r²SCAN+rVV10 predicts that a surface Mo atom (bonded to 10 Mo, and to N of the adsorbate; 0.1 Å above the adsorbate-free surface's top heavy atom) beside intact adsorbed SiMe3(NHSiMe3) on clean Mo(110) (adsorbate coverage of 0.89 per nm²) has a shortest Mo-Mo bond distance of 2.73 Å, a longest Mo-Mo bond distance of 3.18 Å and an interatomic distance of the Mo-N bond (substrate to adsorbate) of 2.61 Å.